r²SCAN gives the point defect Au<sub>Ni</sub> (site 1 of 4) in Co<sub>2</sub>Ni<sub>2</sub>SiGe [Pm] (25% Au doping) a DOS near E<sub>F</sub> (about ±0.4 eV) of 0.564 states/eV per atom, a spin polarisation near the Fermi level of -26.24 %, a M<sub>tot</sub> per cell of 2.514 μB and a largest atomic spin magnetic moment of 1.218 μB.
PBEsol predicts that Hf<sub>2</sub>Ni<sub>2</sub>PbSi [P-4m2] has a ρ of 11.34 g/cm^3, an average distance from each atom to its closest neighbor of 2.543 Å, an average distance d<sub>avg</sub> from Si to the 4 nearest atoms of 2.496 Å and an average distance d<sub>avg</sub> from Pb to the 4 nearest atoms of 2.638 Å.
r²SCAN gives the (001) surface of MnP-type PtGe [Pnma] (12.1 Å film) an E<sub>vac</sub> − E<sub>F</sub> of 4.7 eV.
PBEsol predicts that K<sub>4</sub>Na<sub>4</sub>O<sub>2</sub>I<sub>3</sub>Cl [Amm2] (remark: doubtful: it relaxed to a cell whose proportions differ from the given one's by over 8%) has an electron effective mass of 0.33 m_0.
PBEsol gives gamma-Y2Si2O7 [P21/c] a length of lattice vector a of 4.720 Å, a cell parameter along the b axis of 10.82 Å, a unit cell dimension c of 5.566 Å, a ρ of 4.066 g/cm^3, an average distance from each atom to its closest neighbor of 1.751 Å and a lattice parameter β (conventional cell) of 95.99 deg. In the lab, Y2Si2O7 (P21/c) shows a density of 4.04 g/cm³ (γ, theoretical density).
PBEsol+D3 predicts that a two-dimensional (2D) nanosheet of BiSbTe<sub>3</sub> [R3m] (1 monolayer) has an ionization potential (IP) of 5.1 eV.
PBEsol predicts that the (11-20) face of Zn<sub>2</sub>STe [P3m1] (film thickness 8.1 Å) has a conduction band minimum below the vacuum level of 3.5 eV.
PET-MAD-S 1.6 (machine-learned potential) gives the (11-20) surface of YInAl2N4 [R3m] (7.8 Å film) a surface energy γ of 1.8 J/m2.
PBEsol gives the point defect Al<sub>Zn</sub> (next to 2 S, 1 Se and 1 Te) in Zn<sub>6</sub>SeS<sub>2</sub>Te<sub>3</sub> [P31m] (1 in every 18 substituted) a length of lattice vector a of 7.096 Å, a unit cell dimension c of 6.662 Å, a mean dopant–neighbour distance over the 4 closest atoms of 2.486 Å and a relative change in mean atomic volume of 1.032 %.
PBEsol gives a (110) thin film of potassium fluoride (KF) (roughly 11 Å in thickness, outermost K sites occupied by Na) an ionization potential (IP) of 6.3 eV.
PBE gives the (010) face of SnGe<sub>2</sub>SeTe<sub>2</sub> [Cm] (film thickness 8.5 Å) a conduction band minimum below the vacuum level of 4.0 eV.
rSCAN predicts that NaMgVO<sub>4</sub> [Cmcm] has a harmonic mean of the directional hole effective masses of 2.574 m_0.
MACE-MPA-0 (machine-learned potential) gives Pt<sub>3</sub>Zn<sub>2</sub>Ni [C2/m] an enthalpy of formation of -0.4 eV atom⁻¹.
PET-MAD-S 1.6 (machine-learned potential) gives Na<sub>2</sub>Bi<sub>2</sub>S<sub>3</sub>Te [Cm] a G<sub>VRH</sub> of 21.99 GPa, an aggregate Young's modulus Y (VRH) of 54.51 GPa, a ν (Hill average) of 0.240, a longitudinal wave velocity of the polycrystalline aggregate of 3.427 km/s, a polycrystalline transverse sound velocity of 2.005 km/s and a Debye temperature from elastic constants of 223.2 K.
PBEsol+D3(BJ) gives Se_Cl (next to 4 Bi, 4 Cl, 4 F and 1 Na) in NaBiF2Cl2 [P4mm] (1 of 8 replaced) a calculated width of the largest electronic gap close to E<sub>F</sub> of 1.582 eV and a calculated electronic gap between occupied and empty levels of 0.357 eV.
PW91 predicts that the (11-20) face of YSeH [P-6m2] (film thickness 9.5 Å) has an ionization potential (IP) of 4.9 eV.
LDA gives the (101) face of CuAl2-type iron distannide (film thickness 10.2 Å) (remark: not the ground state) a magnetic moment per atom of 0.5 Bohr magnetons per atom.
PBEsol predicts that HfTaNbC3 [Imm2] has a DOS near E<sub>F</sub> (about ±0.2 eV) of 0.294 states/eV per atom.
PBE+D3(BJ) predicts that the neutral point defect V<sub>Al</sub> in InGaAlSb<sub>3</sub> [Imm2] (+2% equibiaxial strain parallel to (100) ({100} of the underlying tetragonal lattice), 30-atom simulation cell, pure elements as reservoirs) (remark: doubtful: it includes the strain energy of another functional's geometry) has a formation energy of 2.2 eV.
r²SCAN+D3(BJ) gives the (010) face of Cd<sub>4</sub>SeTe<sub>3</sub> [Cm] (film thickness 4.6 Å) a conduction band minimum below the vacuum level of 3.4 eV.
r²SCAN+rVV10 predicts that the point defect Sb<sub>Bi</sub> in Li<sub>2</sub>MgBi [P4/mmm] (1 in every 8 substituted) has a ΔE<sub>sub</sub> of -0.3 eV.
HSE06@PBE predicts that a two-dimensional (2D) nanosheet of gallium monosulfide (GaS) has a calculated band gap E<sub>g</sub> of 3.3 eV.
optB88-vdW predicts that a two-dimensional (2D) nanosheet of niobium(IV) selenide (NbSe<sub>2</sub>) has an E<sub>vac</sub> − E<sub>F</sub> of 5.7 eV.
PBEsol predicts that HfTiNb<sub>2</sub>N<sub>4</sub> [Pmm2] has a DOS near E<sub>F</sub> (about ±0.4 eV) of 0.401 states/eV per atom.
r²SCAN predicts that the (001) face of pyrite-type iron diselenide (film thickness 11.4 Å) (remark: doubtful) has a conduction band minimum below the vacuum level of 4.6 eV.
PBEsol gives In<sub>4</sub>GaAlAsP<sub>5</sub> [Cm] (remark: doubtful: it includes the strain energy of another functional's geometry) an enthalpy of formation of -0.3 eV atom⁻¹.
PBEsol gives the (100) face of potassium tetrafluorogallate (KGaF<sub>4</sub>) [I-4m2] (film thickness 7.4 Å) an ionization potential (IP) of 8.6 eV.
PBEsol predicts that the neutral point defect V<sub>Zn</sub> (site 7 of 7) in Zn<sub>7</sub>S<sub>2</sub>Se<sub>2</sub>Te<sub>3</sub> [P1] (28 atoms/cell) has an average outward displacement of the defect's nearest neighbors of -0.241 Å and a maximum host-atom displacement of 0.351 Å.
PBE gives the (010) face of CdHgZn<sub>2</sub>S<sub>4</sub> [Cm] (film thickness 3.9 Å) (remark: doubtful: it includes the strain energy of another functional's geometry) a surface energy γ of 0.3 J/m2.
LDA predicts that the (10-10) face of Al<sub>5</sub>GaN<sub>6</sub> [P31m] (film thickness 9.4 Å) has a calculated band gap E<sub>g</sub> of 2.9 eV.
PBEsol gives As substituting for Si (11-fold site) in Fe3Al2Si3 [P-1] (1 in 12) a length of lattice vector a of 4.576 Å, a cell parameter along the b axis of 6.292 Å, a unit cell dimension c of 7.424 Å, a mean dopant–neighbour distance over the 11 closest atoms of 2.549 Å and a relative change in mean atomic volume of 0.986 %.
PET-OMat-S (machine-learned potential) predicts that the (11-20) face of MgZn<sub>3</sub>S<sub>2</sub>Se<sub>2</sub> [P3m1] (film thickness 8.0 Å) has a surface energy γ of 0.3 J/m2.